Simulation summary

| formula | space group | method | theoretical E_gap [eV] |
|---|---|---|---|
| RbInCr2O8 | C2/m | HSE06 hybrid DFT | 3.9 |
| BaMgGeS4 | P2_1/m | r2SCAN+rVV10 | 2.2 |